Computed values

r2SCAN+D3(BJ) predicts that a bismuth substitutional on tin in triclinic SnZrS2Se2 (P-1) (1/4 substitution) has a ΔE_sub of 0.85 eV.
MACE-MPA-0 (machine-learned potential) gives Ni substituting for Si in ε-FeSi (P213) (1 in 16) a ΔE_sub of 1.65 eV.
GGA-PBEsol predicts that Cu substituting for Ag in La5Ag (P4/mmm) (1 in 4) has a ΔE_sub of 0.34 eV.
PET-OMat-S (machine-learned potential) gives an yttrium substitutional on strontium in cubic MgCa3Sr (Pm-3m) (1/6 substitution) a ΔE_sub of 0.24 eV.